First-principles data

Q: What does DFT (PBEsol) give for NbMoCuAl5 (space group Pmm2) (remark: without LO-TO splitting)?
A: The top zone-centre optical mode is 397 1/cm.

Q: What does rVV10 give for HfZrPtSe6 (space group P3m1) (-0.5% biaxial strain in the (0001) plane)?
A: The electronic density of states near the Fermi level (within about 0.2 eV) is 0.096 states/eV per atom, the total energy per atom referenced to zero strain is 0.529 meV per atom and the mean in-plane stress (negative in compression) is -0.697 GPa.

Task: estimate the r2SCAN meta-GGA result for Cd2Ag3 (space group Immm) (-1.5% uniaxial strain along [001]).
Answer: a-axis length 2.973 Å, b 4.180 Å, c-axis lattice parameter 14.76 Å, theoretical density 9.934 g/cm³, mean distance to the closest neighbouring atom 2.915 Å and distance from cadmium to the closest atom in its first coordination shell 2.907 Å

Q: What does HSE06 hybrid DFT give for Y2Sc6C (space group Fm-3m) (on the lattice of Y2Sc6O)?
A: The calculated electronic band gap is 0.0 eV.

Task: estimate the SCAN+rVV10 result for NaLiTe (space group P42/mmc).
Answer: me* 0.30 m_e

Q: What does HSE06 hybrid DFT give for Ti2NiB2 (space group Cmmm)?
A: The calculated electronic band gap is 0.0 eV.

Q: What does DFT (PBEsol) give for Ni6CoSb (space group P-6m2)?
A: The elastic stiffness constant C13 is 133.7 GPa, the elastic stiffness constant C33 is 360.8 GPa, the elastic stiffness constant C44 is 59.83 GPa, the largest local spin magnetic moment μ_spin is 1.895 μB, the Poisson's ratio (Hill) is 0.334 and the polycrystalline longitudinal sound velocity is 5.696 km/s.

Q: What does MS1 give for V2Co (space group I4/mcm)?
A: The electronic density of states near the Fermi level (within about 0.4 eV) is 1.062 states/eV per atom.

Task: estimate the SevenNet-0 (machine-learned potential) result for Be4Te3O (space group P-43m).
Answer: polycrystalline longitudinal sound velocity 4.214 km/s, isotropic aggregate VS 2.040 km/s and elastic Debye temperature θD 263.0 K

Task: estimate the HSE06 hybrid DFT result for ordered Mg0.25Hg0.25Zn0.5Te (space group P3m1) (-3% biaxial strain in the (0001) plane, other dimensions held).
Answer: mean distance to the closest neighbouring atom 2.659 Å, distance from tellurium to the closest atom in its first coordination shell 2.624 Å and maximum first-shell bond length around tellurium 2.766 Å

Task: estimate the MACE-MPA-0 (machine-learned potential) result for LaPd2Ga (space group R-3m).
Answer: lowest ω_opt(Γ) (< 0 if imaginary) 67.73 1/cm

Task: estimate the r2SCAN meta-GGA result for ordered Cd0.5Zn0.5S0.75Te0.25 (space group R3m) (-3% biaxial strain in the (0001) plane).
Answer: a-axis length 3.953 Å, c-axis lattice parameter 41.72 Å, theoretical density 5.112 g/cm³, mean distance to the closest neighbouring atom 2.427 Å, distance from sulfur to the closest atom in its first coordination shell 2.317 Å and maximum first-shell bond length around sulfur 2.504 Å